Computed values

Formula, Symmetry, Functional, Remark, Energy of mixing from RbAlO2 and RbGaO2 in the Fd-3m structure [meV/atom]
Rb2AlGaO4, I-4m2, r2SCAN+D4, doubtful: it includes the strain energy of another functional's geometry, -1.938